DFT results

Crystal	Symmetry	Functional	Result	experiment
Cs3Sc3Zr2S10	Cm	r2SCAN+rVV10	volumetric mass density 3.45 g/cm³; formation energy with respect to competing phases -22 meV per atom; cohesive energy 5.22 eV/atom	-
Rb3In8	I4/mmm	r2SCAN+rVV10	volumetric mass density 5.37 g/cm³; formation energy with respect to competing phases 34 meV per atom; cohesive energy 2.36 eV/atom; total DOS at the Fermi energy 0.49 per eV per atom	-
Ra3SnS4	Cmc21	r2SCAN+rVV10	volumetric mass density 5.95 g/cm³; formation energy with respect to competing phases -4 meV per atom; cohesive energy 4.48 eV/atom	-
lithium metavanadate	R3c	r2SCAN+rVV10	volumetric mass density 3.78 g/cm³; cohesive energy 5.57 eV/atom	LiVO3 (C2/c): density 3.005 g/cm³ (single crystal, Archimedes)
Ba2Y5Mg6	P4/mmm	r²SCAN	volumetric mass density 3.47 g/cm³; formation energy with respect to competing phases 29 meV per atom; cohesive energy 2.76 eV/atom; total DOS at the Fermi energy 0.83 per eV per atom	-
PdPt3	P63/mmc	r²SCAN	volumetric mass density 18.82 g/cm³; formation energy with respect to competing phases 61 meV per atom; cohesive energy 5.25 eV/atom; total DOS at the Fermi energy 1.74 per eV per atom	-
Pb2HgBr6	P-31m	optB86b-vdW	volumetric mass density 6.00 g/cm³	-
CuIn2	P4/mmm	r²SCAN	volumetric mass density 7.97 g/cm³; formation energy with respect to competing phases 62 meV per atom; cohesive energy 2.91 eV/atom; total DOS at the Fermi energy 0.28 per eV per atom	-